At the r2SCAN meta-GGA level, potassium trivanadate (P2_1/m) shows a ⟨V_Bader⟩(K) of 20.9 Å³, a ⟨V_Bader⟩(V) of 6.7 Å³ and a ⟨V_Bader⟩(O) of 14.8 Å³.
According to r2SCAN+U, Ce2NBr3 (I4_1/a) has a ⟨V_Bader⟩(Ce) of 20.9 Å³, a ⟨V_Bader⟩(N) of 16.0 Å³ and a ⟨V_Bader⟩(Br) of 35.5 Å³.